DFT results

Within r2SCAN with independent particles and HSE06's gap, where absorption reaches 1 per μm, BaAg6O4 (space group Pnna) (remark: 0.34 eV above the gap) is found to have an absorption onset (α = 1 μm⁻¹) of 2.42 eV.